Calculated properties

r2SCAN on r2SCAN+rVV10 geometries predicts that a free-standing (001) film of 6 cation layers cut from monoclinic (P21/c) Hf0.5Zr0.5O2 (Hf and Zr in alternate planes, 2×1 cell, bare, doped with 1 Ce for Hf per 53 Å² cell, dopants in the middle layers) (remark: not checked against measurements) has a solution energy per cerium atom from fluorite CeO₂, releasing monoclinic HfO₂ of 0.652 eV per Ce.